Calculated properties

crystal; space group; system; method; remark; result
In-Ga-O in the amorphous phase (In:Ga at. ratio 1:2); -; "O atom (bonded to 3 Ga; 3.65 Å from the defect) at interstitial H (charge -1; as a hydroxyl; nearest metals Ga at 2.5 Å, Ga at 2.6 Å, In at 2.7 Å, In at 3.2 Å and Ga at 3.2 Å)"; HSE06 on r²SCAN geometries; "such values missed their lab check; a learned potential made the glass; metals trap two of the electrons, and in HSE06 such forms are almost never as stable as charge +1"; oxygen-17 quadrupolar coupling C_Q 5.06 MHz
gallium(III) phosphide (GaP); -; Cr_{Ga} defect, charge 0, spin 3/2, about C3v symmetry, nucleus: Cr with 4 P at 2.36 to 2.38 Å, part of the defect and with the most spin; PBEsol on HSE06 geometries; "transition-metal guests' couplings missed their lab check; the orbital term is left out, and may be large"; "isotropic ⁵³Cr hyperfine coupling constant 12.6 MHz; anisotropic hyperfine constant b of ⁵³Cr (A∥ = a + 2b) -3.86 MHz"
wet chemical oxidation of the Si-Si bond in silicon (cluster model Si(SiH3)(OH)2-SiH3) by aqueous HO2⁻; -; 1 M etchant solution, multistep oxidation mechanism, no additional H₂O modeled explicitly; PBE0-D3(BJ)/SMD//B3LYP-D4; "this method missed its lab check; with so few waters the separated reactants lie too high, so the etchant seems too reactive"; "Gibbs free energy of association of the separated reactants into the reactant complex at 25 °C -34.4 kJ mol⁻¹; G(TS1) − G(separated reactants) for Si–O bond formation with H transfer at 25 °C -0.2 kJ mol⁻¹; Gibbs free energy of the intermediate (adduct) relative to the separated reactants at 25 °C -31.6 kJ mol⁻¹; relative Gibbs energy of TS2 at 25 °C (forming Si–O, breaking Si–Si and O–O, separated reactants = 0) -28.5 kJ mol⁻¹; ΔG of the product complex vs. separated reactants (25 °C) -556.4 kJ mol⁻¹"
α-In2Se3-type AlInS3 monolayer ordered S-Al-S-In-S upward; -; polar AbBaC form in the polar form's cell, polar form meaning the one with the fourfold metal on the bottom side; DFT (LDA); not checked against measurements; relative energy (polar phase set to zero) -6.25 meV per 5-atom cell
clean GaN(10-10) surface; -; O atom (bonded to N and Ga of the surface) of adsorbed atomic O, 1.01 nm⁻² coverage; r²SCAN ΔSCF on r²SCAN+rVV10 geometries; its lab check passed, but had no case like this; binding energy Eb of the oxygen 1s level with respect to the vacuum level of the surface without adsorbates (calibrated to one measured line) 535.44 eV
initially bare Au(100), after adsorbing 8.9 I per nm²; -; reaction I(g) → I(surface), 1.34 nm² cell; rev-vdW-DF2//r²SCAN+rVV10; "r2SCAN+rVV10 missed its lab check; a rebuilt layer, which a real surface needn't reach"; mean reaction energy between zero coverage and this coverage -1.96 eV
ZnO:Sc with compensating cation vacancies, layered hexagonal with the layers fixed flat, cation-site fractions 8.33% Sc and 4.17% vacant; -; cell and ions relaxed to zero stress, single Zn42Sc4O48 SQS cell; HSE06 on r²SCAN+rVV10 geometries; not checked against measurements; ΔE vs. wurtzite (B4) 71.5 meV per formula unit
diffusion of the Mo vacancy along the coincidence interface of tetragonal MoSi2(110) with Ti(0001); -; matched at 4:9 surface cells, rotated by 0.1°, Ti strained by 2.8% and 2.5%; DFT (r2SCAN); "this method missed its lab check; an idealized interface; metastable, as the host can rebuild around the defect"; "migration barrier along [-111] 3.76 eV; Em in the plane, perpendicular to [-111] 3.76 eV; lowest-direction migration energy relative to bulk -2.14 eV; migration barrier in the easiest direction minus the bulk's, plus the segregation energy -4.73 eV"
thermal atomic layer deposition of Ni on Ni(111) using Ni(CO)4, O2 and CH3OH, pulsed in that order; -; doses: 10 Pa for 2 s then 100 Pa for 10 s then 100 Pa for 10 s, with 5 s purges; a mean-field microkinetic model on optB88-vdW//rev-vdW-DF2 (worse than guessing on published processes); "this model missed its lab check; the model has no sink for the precursor's carbon, so any that stays limits growth; saturation is unsure, as dense layers rebuild the surface"; ALD window start temperature (temperature scan 50 to 400 °C) 50 °C
ordered Hf0.5Zr0.5O2; Pc; Ta_{Hf}–H_{i}, net spin moment: 0 μB for charge +2, 1 μB for charge +1; hybrid DFT (HSE06); "one charge is never the lowest (negative U); the pair isn't bound at some charges"; "trap level Et − Ev (2+/+) 4.46 eV; trap depth Ec − Et (2+/+) 1.15 eV"
the aqueous cleavage of the Al-O bond of Al(OH)F(H2O)-OAl(OH)2(H2O) (a cluster model of Al2O3) by HF2⁻; -; 3 further explicit waters, etchant at 1 mol/L, a path on which the metal first binds the new group; ωB97M-V/C-PCM//B3LYP-D4; "this method missed its lab check; includes the metal's uptake of water; the metal may hold too few waters; forms with a further bridge, which can be much lower, were left out"; "Gibbs free energy of association of the separated reactants into the reactant complex at 25 °C -46.3 kJ mol⁻¹; ΔG‡(TS1) vs. separated reactants (Al–F formation, 25 °C) -13.8 kJ mol⁻¹"
rutile-phase GeO2 (space group P42/mnm) with 2.08% of the O atoms replaced by H (1.5×10²¹ cm⁻³); -; periodic charge-neutral doping, pristine r2SCAN lattice constants, SOC not included; HSE06 on r²SCAN geometries; not checked against measurements; "host-core-aligned shift of the valence band maximum (VBM) with doping -0.070 eV; spectral weight PKm(k) of the valence band edge state 96 %; H share of the VB edge 0.0 %; doping-induced conduction band edge shift (aligned at the host cores) 0.114 eV; fraction of spectral weight preserved at the conduction band edge 95 %; atom-projected weight of H at the conduction band edge EC 1.3 %"
OH-terminated β-Ga2O3(010) with 5.8 terminal OH/nm² plus 5.8 bridging OH/nm²; -; reaction O-H* + GaMe2Cl → O-GaMeCl* + CH4 (first ligand exchange), 1.37 nm² supercell; ωB97M-V//r²SCAN+rVV10; "r2SCAN+rVV10 missed its lab check on barriers; a lower path may exist"; "forward reaction barrier from the adsorbed state 1.49 eV; apparent barrier referenced to separated reactants -0.13 eV; Ea,rev (from adsorbed products) 1.48 eV"
In-Zn-O in the amorphous phase (In:Zn at. ratio 1:2); -; "In atom (bonded to 6 O; 3.68 Å from the defect) at an O vacancy (charge 0; the missing O was bonded to 1 In and 3 Zn; nearest metals Zn at 1.6 Å, In at 1.6 Å, Zn at 2.2 Å, Zn at 2.8 Å and In at 3.3 Å)"; DFT (r2SCAN); "not checked against measurements; a learned potential made the glass; it may ionize in a larger cell; with the core hole its sign may differ"; "initial-state In 1s core-level binding energy shift relative to the In average in the defect-free film -0.37 eV; In 1s BE shift (initial state only, same atom, defective minus pristine) -0.17 eV"
ruthenium aluminide (RuAl); Pm-3m; interstitial N paired with Ti substituting for Al, CsCl prototype, 108-site supercell, pair distance 1.88 Å, 4 common host neighbours, N coordinated by 1 Al and 4 Ru; DFT (r2SCAN); -; "V_rel(pair) − ΣV_rel(isolated defects) 0.5 Å3; largest shift in position of any host atom 0.40 Å; net Bader charge of titanium 1.49 e; closest Ti-Ru contact 2.49 Å; off-centre shift of titanium relative to its lattice site 0.32 Å; net Bader charge of nitrogen -1.49 e"
copper (Cu); Fm-3m; free-standing (100) nanofilm (thickness 1.07 nm), 6-atomic-layer slab, ordered Cl adsorption on the top side at a coverage of 7.8 × 10¹⁴ atoms/cm², conduction along [001] at 300 K; DFT (r2SCAN); not checked against measurements; "ballistic conductance per unit width at E − EF = -0.2 eV 10.6 G₀/nm; ballistic conductance per unit width at E − EF = -0.1 eV 9.57 G₀/nm; ballistic conductance per unit width at E − EF = +0.1 eV 9.85 G₀/nm; ballistic conductance per unit width at E − EF = +0.2 eV 11.8 G₀/nm"
(111) face of bare platinum; -; ordered monolayer of the carboxylic acid C13H23F3O2 (R-COOH → RCOO* + ½ H2, R = 12,12,12-trifluorododecyl), 2-molecule cell, 4.28 molecules/nm²; r²SCAN+rVV10 on rev-vdW-DF2 geometries; "this kind of calculation missed its lab check; such changes were mostly too negative"; ΔΦ -0.61 eV
fluorinated monoclinic HfO2(001), with 7.6 bridging F per nm²; -; "C atom (in C6H15O3Si; bonded to 3 H and C; one of 3 alike) of reacted Si(OEt)4 (split into C6H15O3Si (on Hf and O) and C2H5O (on Hf)), coverage 0.95 per nm²"; HSE06 ΔSCF on r²SCAN+rVV10 geometries; "not checked against measurements; one of several forms of this termination; the surface is metastable, as it has a lower form; other products may be lower"; core-level C 1s binding-energy shift relative to C bonded to 3 H and C in gaseous Si(OEt)4 0.38 eV
Ga-Zn-O in the amorphous phase (Ga:Zn at. ratio 1:2); -; "Zn atom (bonded to 4 O; to 5 O without the defect; 2.96 Å from the defect) at interstitial H (charge -1; as H on metal; nearest metals Zn at 1.7 Å, Ga at 1.7 Å, Zn at 2.7 Å, Zn at 3.0 Å and Zn at 3.1 Å)"; DFT (r2SCAN); "such values missed their lab check; a learned potential made the glass; usually not the lowest form at this charge; the sign means little, as η is near 1"; "C_Q(⁶⁷Zn) -8.1 MHz; quadrupolar asymmetry parameter ηQ 0.95"
[WO2(C2HO4)2(C2H2O4)(H2O)] in aqueous solution; -; "distorted octahedral, singlet, ligand bound by 3 carboxyl O, protonated at carboxyl O ×4; ligand, in any protonation state: oxalate"; B3LYP-D4/C-PCM with no outer waters; -; "W–O(carboxy) bond length, shortest 1.985 Å; length of the longest tungsten–carboxyl oxygen bond 2.267 Å; W–O(oxido) bond length 1.720 Å; W–O distance to the aqua ligand 2.277 Å"
the reaction Ti(N(CH3)2)2Cl2* → Ti(N(CH3)2)2Cl* + Cl* on Al-terminated Al3Ti(110) precovered with 7.1 CH3 per nm²; -; 1.4 nm² cell; rev-vdW-DF2; "this method missed its lab check on clean surfaces' barriers; the layer has a lower arrangement that the search missed; the layer rearranges into a higher form than its reference, and a lower one may exist; the search may have missed a lower arrangement of the layer; the layer is metastable; any barrier to entering the layer is left out; only an estimate, as no saddle converged"; transition-state energy referenced to the vapor-phase reactant 0.25 eV
β-ZrF4(100) slab with one ZrF4 unit added; -; reaction Zr* + 4 F* + 3 Htfac(g) → ZrF(tfac)3(g) + 3 HF(g) (tfac = trifluoroacetylacetonate) at the added Zr atom (originally bonded to 6 F), 1.54 nm² supercell; HSE06-D3(BJ)//r²SCAN+rVV10; r2SCAN+rVV10 missed its lab check on which materials etch; net reaction energy per atom removed 1.38 eV
an extra Ir atom in phosphosilicate glass with one P to eight Si; -; charge -1, Fermi level at mid-gap, mean over cells' lowest sites; r²SCAN+rVV10 on r²SCAN geometries; "not checked against measurements; the glass is a bond-switching model"; "incorporation energy with respect to bulk Ir 5.38 eV; dissolution energy with respect to a free Ir atom -2.19 eV"
near-interface V_N–H defect in the Al2O3/GaN(0001) stack; -; 0.9 Å inside GaN from interface 2, Al2O3/GaN on the (000-1) N face; HISS; "one site in one model; includes a wider rearrangement of the stack; not checked against measurements"; "binding energy of H relative to a free H atom (positive if bound), charge state +1 before and after binding 1.02 eV; BE w.r.t. free H atom (positive = bound, EF at GaN CB edge) 2.18 eV"